Computed values

Q: What does harmonic transition-state theory on optB88-vdW//rev-vdW-DF2 give for Ti(C2H4)I3* → TiI3* + C2H4* on Al-terminated Al3Ti(110) (remark: the same calculation in rev-vdW-DF2 missed its lab check on barriers; the program warned about an electronic state)?
A: The log10 of the forward rate constant in s⁻¹ (200 °C) is 9.3, the log10 of the forward rate constant in s⁻¹ (300 °C) is 10.0, the log10 of the forward rate constant in s⁻¹ (400 °C) is 10.5 and the log10 of the backward rate constant in s⁻¹ (300 °C, per site at unit coverages) is 11.4.

Q: What does harmonic transition-state theory on RPBE//rev-vdW-DF2 give for surface decomposition of AlCl2I* to AlClI* + Cl* on the Al termination of θ-CuAl2(001)?
A: The log10 of the forward rate constant in s⁻¹ (200 °C) is 8.9, the log10 of the forward rate constant in s⁻¹ (300 °C) is 9.5, the log10 of the forward rate constant in s⁻¹ (400 °C) is 10.0, the log10 of the backward rate constant in s⁻¹ (300 °C, per site at unit coverages) is 9.2 and the log10 of the reaction probability per collision from the gas (300 °C) is 0.0.

Task: estimate the harmonic transition-state theory on r²SCAN+rVV10//rev-vdW-DF2 result for the reaction Al(dmap)(CH3)2* → Al(dmap)(CH3)* + CH3* on Al/Ni-terminated NiAl(110) (dmap: 1-dimethylamino-2-propoxide) (remark: the same calculation in rev-vdW-DF2 missed its lab check on barriers).
Answer: log10 of the forward rate constant in s⁻¹ (200 °C) 7.7, log10 of the forward rate constant in s⁻¹ (300 °C) 8.4, log10 of the forward rate constant in s⁻¹ (400 °C) 8.9, log10 of the backward rate constant in s⁻¹ (300 °C, per site at unit coverages) 5.9 and log10 of the reaction probability per collision from the gas (300 °C) 0.0

Q: What does harmonic transition-state theory on r²SCAN+rVV10//rev-vdW-DF2 give for fluorine-assisted abstraction NH3* + F* → NH2* + HF* on Mo(110) precovered with 7.1 F per nm² (slab area 1.12 × 10⁻¹⁴ cm² per cell) (remark: the same calculation in rev-vdW-DF2 missed its lab check on clean surfaces' barriers; the layer rearranges into a higher form than its reference, and a lower one may exist)?
A: The log10 of the forward rate constant in s⁻¹ (200 °C, per site at unit coverages) is 3.9, the log10 of the forward rate constant in s⁻¹ (300 °C, per site at unit coverages) is 5.5 and the log10 of the forward rate constant in s⁻¹ (400 °C, per site at unit coverages) is 6.7.

Task: estimate the harmonic transition-state theory on r²SCAN+rVV10//rev-vdW-DF2 result for the reaction CH3N(CH3)CH2CHN(CH3)CH3* → CH3N(CH3)CH2CN(CH3)CH3* + H* on Co(0001) (remark: the same calculation in rev-vdW-DF2 missed its lab check on barriers).
Answer: log10 of the forward rate constant in s⁻¹ (200 °C) 7.7, log10 of the forward rate constant in s⁻¹ (300 °C) 8.6, log10 of the forward rate constant in s⁻¹ (400 °C) 9.3 and log10 of the backward rate constant in s⁻¹ (300 °C, per site at unit coverages) 7.7

Task: estimate the harmonic transition-state theory on rev-vdW-DF2 result for the reaction cod* → cyclo[CH2CH2CHCHCH2CHCHCH]* + H* on Rh(111) (cod: 1,5-cyclooctadiene) (remark: this method missed its lab check on barriers).
Answer: log10 of the forward rate constant in s⁻¹ (200 °C) 11.5, log10 of the forward rate constant in s⁻¹ (300 °C) 11.7, log10 of the forward rate constant in s⁻¹ (400 °C) 11.9, log10 of the backward rate constant in s⁻¹ (300 °C, per site at unit coverages) 5.2 and log10 of the reaction probability per collision from the gas (300 °C) 0.0

Q: What does harmonic transition-state theory on rev-vdW-DF2 give for the reaction Ru(tmm)(CO)2* → Ru(tmm)(CO)* + CO* on Al-terminated RuAl(100) (tmm: trimethylenemethane) (remark: this method missed its lab check on barriers; a bond is so stretched that an adsorbate may be little more than its pieces; the barrier may be far too high, as the path may not begin at the reactant's lowest pose)?
A: The log10 of the forward rate constant in s⁻¹ (200 °C) is -3.1, the log10 of the forward rate constant in s⁻¹ (300 °C) is -0.4 and the log10 of the forward rate constant in s⁻¹ (400 °C) is 1.4.

Q: What does harmonic transition-state theory on RPBE//rev-vdW-DF2 give for CHCHCO* + O* -> CCHCO* + OH* on Ru (0001)?
A: The log10 of the forward rate constant in s⁻¹ (200 °C, per site at unit coverages) is -1.9, the log10 of the forward rate constant in s⁻¹ (300 °C, per site at unit coverages) is 0.8, the log10 of the forward rate constant in s⁻¹ (400 °C, per site at unit coverages) is 2.7 and the log10 of the backward rate constant in s⁻¹ (300 °C, per site at unit coverages) is 4.8.

Task: estimate the harmonic transition-state theory on r²SCAN+rVV10//rev-vdW-DF2 result for CH2C(N)NH(ads) → CH2C(N)N(ads) + H(ads) on NiSi(111) with mixed Ni/Si termination (remark: the same calculation in rev-vdW-DF2 missed its lab check on barriers; the surface itself rearranges).
Answer: log10 of the forward rate constant in s⁻¹ (200 °C) 0.0, log10 of the forward rate constant in s⁻¹ (300 °C) 2.3, log10 of the forward rate constant in s⁻¹ (400 °C) 4.0 and log10 of the backward rate constant in s⁻¹ (300 °C, per site at unit coverages) 0.7

Q: What does harmonic transition-state theory on RPBE//rev-vdW-DF2 give for the reaction of adsorbed Al(CH3)3Cl with adsorbed Ti(CH3)Cl2 to give adsorbed Ti(CH3)2Cl2 and adsorbed Al(CH3)2Cl on Al-terminated γ-TiAl(110) (remark: may include the slab's own magnetism; the saddle is only one stage's, and another may be higher; DFT didn't follow the whole path)?
A: The log10 of the forward rate constant in s⁻¹ (200 °C, per site at unit coverages) is 7.8, the log10 of the forward rate constant in s⁻¹ (300 °C, per site at unit coverages) is 8.6 and the log10 of the forward rate constant in s⁻¹ (400 °C, per site at unit coverages) is 9.2.

Q: What does harmonic transition-state theory on r²SCAN+rVV10//rev-vdW-DF2 give for the reaction SiHF2* → SiHF* + F* on Si-terminated Mo3Si(110) (remark: the same calculation in rev-vdW-DF2 missed its lab check on barriers)?
A: The log10 of the forward rate constant in s⁻¹ (200 °C) is 7.6, the log10 of the forward rate constant in s⁻¹ (300 °C) is 8.4, the log10 of the forward rate constant in s⁻¹ (400 °C) is 9.1 and the log10 of the backward rate constant in s⁻¹ (300 °C, per site at unit coverages) is 10.4.

Q: What does harmonic transition-state theory on rev-vdW-DF2 give for the decomposition of surface-bound CHCC(C)CHCHC to surface-bound CCHCHC(C)CC and hydrogen adatom on Ir(211) (remark: this method missed its lab check on barriers)?
A: The log10 of the forward rate constant in s⁻¹ (200 °C) is 5.0, the log10 of the forward rate constant in s⁻¹ (300 °C) is 6.5, the log10 of the forward rate constant in s⁻¹ (400 °C) is 7.6 and the log10 of the backward rate constant in s⁻¹ (300 °C, per site at unit coverages) is 5.8.

Q: What does harmonic transition-state theory on rev-vdW-DF2 give for the reaction Al(CH3)BrCl* → Al(CH3)Br* + Cl* on Al-terminated Al3Ta(110) (remark: this method missed its lab check on barriers; no saddle was found on the path)?
A: The log10 of the forward rate constant in s⁻¹ (200 °C) is 8.6, the log10 of the forward rate constant in s⁻¹ (300 °C) is 9.6, the log10 of the forward rate constant in s⁻¹ (400 °C) is 10.2 and the log10 of the reaction probability per collision from the gas (300 °C) is 0.0.

Task: estimate the harmonic transition-state theory on rev-vdW-DF2 result for the reaction SiCH3* + H* → CH4* + Si* on Ru/Si-terminated CsCl-type RuSi(110) (remark: this method missed its lab check on barriers).
Answer: log10 of the forward rate constant in s⁻¹ (200 °C, per site at unit coverages) -13.2, log10 of the forward rate constant in s⁻¹ (300 °C, per site at unit coverages) -8.6, log10 of the forward rate constant in s⁻¹ (400 °C, per site at unit coverages) -5.4 and log10 of the backward rate constant in s⁻¹ (300 °C, per site at unit coverages) -5.8

Task: estimate the harmonic transition-state theory on optB88-vdW//rev-vdW-DF2 result for the surface reaction W(OH)Cl4_ads + H_ads → WCl4_ads + H2O_ads on Si-terminated tetragonal WSi2(112) (remark: the same calculation in rev-vdW-DF2 missed its lab check on barriers; the surface itself rearranges; a lower path, on which other bonds change too, may exist; a much lower path may exist; only an estimate, as no saddle converged; a reactant or product has no intact minimum; further bonds break past the saddle).
Answer: log10 of the forward rate constant in s⁻¹ (200 °C, per site at unit coverages) -17.8, log10 of the forward rate constant in s⁻¹ (300 °C, per site at unit coverages) -12.4 and log10 of the forward rate constant in s⁻¹ (400 °C, per site at unit coverages) -8.6

Task: estimate the harmonic transition-state theory on rev-vdW-DF2 result for the elementary step NH3* → NH2* + H* on the Si-terminated (210) surface of TiSi (cell with b < c < a) (remark: this method missed its lab check on barriers).
Answer: log10 of the forward rate constant in s⁻¹ (200 °C) 0.9, log10 of the forward rate constant in s⁻¹ (300 °C) 3.0, log10 of the forward rate constant in s⁻¹ (400 °C) 4.4, log10 of the backward rate constant in s⁻¹ (300 °C, per site at unit coverages) 5.0 and log10 of the reaction probability per collision from the gas (300 °C) -2.6

Task: estimate the harmonic transition-state theory on RPBE//rev-vdW-DF2 result for CH2NC(CH3)NC* → CH3CNCH2* + CN* on Ni-terminated δ-Ni2Si(100) (b < a < c).
Answer: log10 of the forward rate constant in s⁻¹ (200 °C) 5.9, log10 of the forward rate constant in s⁻¹ (300 °C) 7.2, log10 of the forward rate constant in s⁻¹ (400 °C) 8.1 and log10 of the backward rate constant in s⁻¹ (300 °C, per site at unit coverages) 1.9

Q: What does harmonic transition-state theory on r²SCAN+rVV10//rev-vdW-DF2 give for dissociation of adsorbed SiHI2 into adsorbed SiI2 and an adsorbed H atom on Si-terminated PtSi(011) (axes b < a < c) (remark: the same calculation in rev-vdW-DF2 missed its lab check on barriers)?
A: The log10 of the forward rate constant in s⁻¹ (200 °C) is 7.2, the log10 of the forward rate constant in s⁻¹ (300 °C) is 8.3, the log10 of the forward rate constant in s⁻¹ (400 °C) is 9.0 and the log10 of the backward rate constant in s⁻¹ (300 °C, per site at unit coverages) is 4.8.

Task: estimate the harmonic transition-state theory on optB88-vdW//rev-vdW-DF2 result for the reaction N(CH3)2* → CH3NCH2* + H* on Al/Rh-terminated RhAl(110) (remark: the same calculation in rev-vdW-DF2 missed its lab check on barriers).
Answer: log10 of the forward rate constant in s⁻¹ (200 °C) 6.6, log10 of the forward rate constant in s⁻¹ (300 °C) 7.7, log10 of the forward rate constant in s⁻¹ (400 °C) 8.5 and log10 of the backward rate constant in s⁻¹ (300 °C, per site at unit coverages) 6.9

Q: What does harmonic transition-state theory on r²SCAN+rVV10//rev-vdW-DF2 give for Ta(NH2)Cl5* → Ta(HCl)(NH)Cl4* on the N-terminated ε-TaN(10-11) surface (remark: the same calculation in rev-vdW-DF2 missed its lab check on barriers; the barrier may be too low, as DFT didn't follow the whole path)?
A: The log10 of the forward rate constant in s⁻¹ (200 °C) is -5.6, the log10 of the forward rate constant in s⁻¹ (300 °C) is -2.1, the log10 of the forward rate constant in s⁻¹ (400 °C) is 0.3 and the log10 of the backward rate constant in s⁻¹ (300 °C) is 0.7.

Q: What does harmonic transition-state theory on optB88-vdW//rev-vdW-DF2 give for scission of a ring bond in cyclo[CCCH2CH2CH(O)CH]*, yielding CCH2CH2CH(O)CHC*, on W(110) (remark: the same calculation in rev-vdW-DF2 missed its lab check on barriers)?
A: The log10 of the forward rate constant in s⁻¹ (200 °C) is 4.9, the log10 of the forward rate constant in s⁻¹ (300 °C) is 6.4, the log10 of the forward rate constant in s⁻¹ (400 °C) is 7.4 and the log10 of the backward rate constant in s⁻¹ (300 °C) is 2.9.

Task: estimate the harmonic transition-state theory on r²SCAN+rVV10//rev-vdW-DF2 result for the reaction ScCl3* + AlCl2* → AlCl3* + ScCl2* on Al/Sc-terminated Al3Sc(111) (remark: the same calculation in rev-vdW-DF2 missed its lab check on barriers; the barrier may be too low, as DFT didn't follow the whole path).
Answer: log10 of the forward rate constant in s⁻¹ (200 °C, per site at unit coverages) 3.4, log10 of the forward rate constant in s⁻¹ (300 °C, per site at unit coverages) 5.2, log10 of the forward rate constant in s⁻¹ (400 °C, per site at unit coverages) 6.4 and log10 of the backward rate constant in s⁻¹ (300 °C, per site at unit coverages) 13.1

Task: estimate the harmonic transition-state theory on RPBE//rev-vdW-DF2 result for the reaction NH2N* → NHN* + H* on Hf/N-terminated HfN(100) (remark: the program warned about an electronic state).
Answer: log10 of the forward rate constant in s⁻¹ (200 °C) 6.5, log10 of the forward rate constant in s⁻¹ (300 °C) 7.7, log10 of the forward rate constant in s⁻¹ (400 °C) 8.6 and log10 of the backward rate constant in s⁻¹ (300 °C, per site at unit coverages) 0.0

Q: What does harmonic transition-state theory on rev-vdW-DF2 give for *TiCl4 + *SiH3 → *TiCl3 + *SiH3Cl on Si-terminated C54-type TiSi2(111) (remark: this method missed its lab check on barriers; further bonds break past the saddle)?
A: The log10 of the forward rate constant in s⁻¹ (200 °C, per site at unit coverages) is 7.9, the log10 of the forward rate constant in s⁻¹ (300 °C, per site at unit coverages) is 8.6 and the log10 of the forward rate constant in s⁻¹ (400 °C, per site at unit coverages) is 9.1.